Computed values

* In2GaAlO6 (Cm), +1% biaxial strain in the (100) plane: MACE-MPA-0+D3(BJ) (machine-learned potential) energy relative to the unstrained cell 1.382 meV/atom, mean in-plane stress, positive in tension 1.854 GPa
* In2AlAsSb2 (P3m1), +0.8% biaxial strain in the (0001) plane: MACE-MPA-0 (machine-learned potential) energy relative to the unstrained cell 1.121 meV/atom, mean in-plane stress, positive in tension 0.704 GPa
* In<sub>2</sub>Ga<sub>2</sub>SeTe<sub>3</sub> (Fmm2, orthorhombic), (100) in-plane biaxial strain of -3%: r²SCAN energy relative to the unstrained cell 7.686 meV/atom, mean in-plane stress, positive in tension -1.431 GPa
* CuInPCl (I2<sub>1</sub>2<sub>1</sub>2<sub>1</sub>, orthorhombic), (001) in-plane biaxial strain of +2%: MACE-MPA-0 (machine-learned potential) (remark: doubtful: it relaxed to a cell whose proportions differ from the given one's by over 8%) energy relative to the unstrained cell 0.344 meV/atom, mean in-plane stress, positive in tension 1.084 GPa
* SiGe (P3m1), -1% uniaxial strain along [0001]: PET-OMAD-S (machine-learned potential) energy relative to the unstrained cell 0.865 meV/atom, uniaxial stress, positive in tension -1.336 GPa
* wurtzite SiC, (0001) in-plane biaxial strain of -0.5%: DFT-LDA energy relative to the unstrained cell 0.988 meV/atom, mean in-plane stress, positive in tension -3.169 GPa
* BaSrO<sub>2</sub> (R-3m, rhombohedral), (11-20) in-plane biaxial strain of -3.6%: rigid-ion Morse (force field) energy relative to the unstrained cell 19.36 meV/atom, mean in-plane stress, positive in tension -4.838 GPa
* Y<sub>3</sub>Si<sub>6</sub>N<sub>11</sub> (P4bm, tetragonal), ε<sub>biax</sub> = +1% in the (001) plane, all other strains zero: MACE-MPA-0 (machine-learned potential) energy relative to the unstrained cell 2.820 meV/atom, mean in-plane stress, positive in tension 3.667 GPa
* InGa<sub>3</sub>As<sub>2</sub>Sb<sub>2</sub> (Pm, monoclinic), (001) in-plane biaxial strain of -1%: PET-OMat-S (machine-learned potential) energy relative to the unstrained cell 1.838 meV/atom, mean in-plane stress, positive in tension -1.028 GPa
* GeSiC<sub>2</sub> (R3m, rhombohedral), (11-20) in-plane biaxial strain of +0.5%: PET-OMAD-S (machine-learned potential) energy relative to the unstrained cell 0.821 meV/atom, mean in-plane stress, positive in tension 2.360 GPa
* CaPdF<sub>6</sub> (R-3, rhombohedral), (0001) in-plane biaxial strain of -1%: GGA-PBEsol energy relative to the unstrained cell 0.643 meV/atom, mean in-plane stress, positive in tension -0.212 GPa
* GeSi2O6 (C222), +3% uniaxial strain along [001]: rigid-ion Morse (force field) energy relative to the unstrained cell 3.774 meV/atom, uniaxial stress, positive in tension 2.833 GPa
* tetragonal BaTiO<sub>3</sub> (P4mm, tetragonal), ε<sub>biax</sub> = +2.4% in the (100) plane, all other strains zero: PET-OMAD-S (machine-learned potential) energy relative to the unstrained cell 11.77 meV/atom, mean in-plane stress, positive in tension 5.761 GPa
* MnCuZnAl (P4mm, tetragonal), sheared by +3.38% between the [100] and [001] axes: PET-OMat-S (machine-learned potential) energy relative to the unstrained cell 4.376 meV/atom, shear stress 3.148 GPa
* Cd<sub>5</sub>ZnO<sub>6</sub> (P-3m1, trigonal), (0001) in-plane biaxial strain of +4.5%: CHGNet 0.3.0 (machine-learned potential) energy relative to the unstrained cell 24.71 meV/atom, mean in-plane stress, positive in tension 6.640 GPa
* Ga<sub>4</sub>AlAs<sub>4</sub>Sb (Imm2, orthorhombic), uniaxially strained by -1.2% along [001]: GGA-PBE energy relative to the unstrained cell 0.765 meV/atom, uniaxial stress, positive in tension -0.800 GPa
* In<sub>2</sub>AsSb (P3m1, trigonal), (0001) in-plane biaxial strain of +1%: GGA-PBE energy relative to the unstrained cell 1.814 meV/atom, mean in-plane stress, positive in tension 0.862 GPa
* MgHgSe<sub>2</sub> (Pm, monoclinic), (001) in-plane biaxial strain of +1%: PET-OMat-S+D3(BJ) (machine-learned potential) energy relative to the unstrained cell 1.271 meV/atom, mean in-plane stress, positive in tension 0.735 GPa
* Sc7InN8 (C2/m), +2.25% uniaxial strain along [010]: PET-OMAD-S (machine-learned potential) energy relative to the unstrained cell 5.451 meV/atom, uniaxial stress, positive in tension 6.575 GPa
* Pb<sub>3</sub>ZrTi<sub>2</sub>O<sub>9</sub> (Pmm2, orthorhombic), ε<sub>biax</sub> = +3% in the (100) plane, all other strains zero: DFT-LDA energy relative to the unstrained cell 17.02 meV/atom, mean in-plane stress, positive in tension 6.821 GPa
* BaSrZrSnO6 (F-43m), -1.2% biaxial strain in the (001) plane: GGA-PBEsol energy relative to the unstrained cell 4.686 meV/atom, mean in-plane stress, positive in tension -4.435 GPa
* Cd<sub>2</sub>ZnCl<sub>6</sub> (C2/m, monoclinic), (010) in-plane biaxial strain of -0.8%: PBE+D3(BJ) energy relative to the unstrained cell 0.536 meV/atom, mean in-plane stress, positive in tension -0.381 GPa
* rutile TiO2 (P42/mnm), -1% biaxial strain in the (001) plane: PET-OMat-S (machine-learned potential) energy relative to the unstrained cell 2.245 meV/atom, mean in-plane stress, positive in tension -3.390 GPa
* defect chalcopyrite CdGa<sub>2</sub>Te<sub>4</sub> (I-4, tetragonal), (001) in-plane biaxial strain of +3.6%: r2SCAN+D3(BJ) energy relative to the unstrained cell 8.634 meV/atom, mean in-plane stress, positive in tension 1.136 GPa
* CdS (P6<sub>3</sub>mc, hexagonal), sheared by +2.4% between the [11-20] and [1-100] axes: Stillinger-Weber (force field) energy relative to the unstrained cell 1.878 meV/atom, shear stress 1.012 GPa
* SnSi<sub>2</sub>O<sub>6</sub> (C2, monoclinic), (001) in-plane biaxial strain of -2.25%: GGA-PBEsol energy relative to the unstrained cell 3.298 meV/atom, mean in-plane stress, positive in tension -1.412 GPa
* Cd3STe2 (Cm), +2.4% biaxial strain in the (001) plane: GGA-PBE energy relative to the unstrained cell 7.326 meV/atom, mean in-plane stress, positive in tension 1.572 GPa
* fcc Au, (001) in-plane biaxial strain of +3%: SevenNet-0 (machine-learned potential) energy relative to the unstrained cell 3.522 meV/atom, mean in-plane stress, positive in tension 1.018 GPa
* stishovite (SiO<sub>2</sub>) (P4<sub>2</sub>/mnm, tetragonal), sheared by +2.25% between the [001] and [110] axes: non-SCC DFTB (tight binding) energy relative to the unstrained cell 3.329 meV/atom, shear stress 6.340 GPa
* Ce<sub>3</sub>Tl (Pm-3m, cubic), ε<sub>biax</sub> = +3% in the (001) plane, all other strains zero: SevenNet-0 (machine-learned potential) energy relative to the unstrained cell 13.57 meV/atom, mean in-plane stress, positive in tension 2.256 GPa
* Li<sub>2</sub>ZnCdP<sub>2</sub> (P-4m2, tetragonal), uniaxially strained by -2% along [100]: CHGNet 0.3.0 (machine-learned potential) energy relative to the unstrained cell 0.640 meV/atom, uniaxial stress, positive in tension -0.672 GPa
* Y<sub>2</sub>CdP<sub>2</sub>Br<sub>2</sub> (R3m, rhombohedral), (0001) in-plane biaxial strain of +0.75%: PET-MAD-S 1.6 (machine-learned potential) energy relative to the unstrained cell 0.951 meV/atom, mean in-plane stress, positive in tension 0.686 GPa